Within r²SCAN+U, hexagonal iron scandium oxide FeScO₃ (P6₃cm) is found to have an E(trial's own order) − E(lowest order found, collinear or not) of 13.6 meV per magnetic atom, a noncollinear stabilization energy with the crystal structure held fixed of 17.6 meV per magnetic atom, a ∠(Si, Sj) for the closest spins that are neither parallel nor antiparallel of 120 degrees, a stabilisation energy of non-collinear magnetic order with respect to the lowest-energy collinear order of 13.6 meV per magnetic atom, a noncoplanar energy gain ΔE vs. the lowest collinear or coplanar spin arrangement of 0.0 meV per magnetic atom and an energy of the FM state above the lowest magnetic order (collinear or noncollinear) of 192 meV per magnetic atom.
monoclinic hafnium ruthenium selenide HfRu₂Se₆ (C2/m) was studied in r²SCAN+rVV10, where its density equals 7.12 g cm⁻³, its ΔE vs. competing phases equals 169 meV per atom and its atomization energy per atom equals 4.74 eV/atom.
Within HSE06, hexagonal Li₆Tc₃N₆HF₂ (P6₃/mcm) is found to have a density of 4.96 g cm⁻³ and a ΔE vs. competing phases of 22 meV per atom.
tetragonal B₄CF₈ (I4̄) was studied in rev-vdW-DF2, where its cell volume per atom equals 13.6 Å³/atom.
The (11-20) surface of Co7BeSi3 (R3m) was studied in PBEsol, where its surface energy equals 2.35 J m⁻².
Within r2SCAN, orthorhombic Sr₅As₂S₂ (Pnma) is found to have a formation energy per atom of -1.74 eV/atom.
triclinic palladium zirconium oxide PdZrO₃ (P1̄) was studied in r2SCAN, where its formation energy per atom equals -2.42 eV/atom.
Within r²SCAN+U, monoclinic Ca₂YCuOs₄O₁₄ (C2) (remark: the magnetic order is undecided) is found to have a magnetic moment of 0.00 Bohr magnetons per atom.
tetragonal RbAgSnBi₂ intermetallic (I4̄m2) was studied in r2SCAN, where its calculated band gap Eg equals 0.00 eV.
Ho4Ga2AlSi2 (Cmcm) was studied in r2SCAN (remark: 4f moments left out; the magnetic order is undecided), where its magnetic moment equals 0.03 Bohr magnetons per atom.
Within r²SCAN+rVV10, rhombohedral BiSb₂S₅ (R3̄m) is found to have a cell volume per atom of 26.7 Å³/atom.
orthorhombic cesium manganese sulfide Cs₂Mn₃S₄ (Ibam) was studied in HSE06, where its calculated band gap Eg equals 3.47 eV.
Experimentally, BiSb (R-3m) has a density of 8.392 g/cm³ (284.15 K, specific gravity of Bi-Sb alloy). Within r²SCAN+D4, BiSb (C2/m) is found to have a density of 8.07 g cm⁻³, a ΔE vs. competing phases of 47 meV per atom and a DOS at the Fermi level of 0.11 per eV per atom.
SrZr(BO3)2 (R-3) was studied in r2SCAN, where its G-modulus equals 48 GPa and its Young's modulus E equals 127 GPa.
Within r²SCAN+rVV10, Cu2Mo2S5 (P21/c) is found to have a cell volume per atom of 17.2 Å³/atom.
trigonal MgSc₂GaTiN₅ (P3m1) was studied in r2SCAN, where its magnetic moment equals 0.00 Bohr magnetons per atom.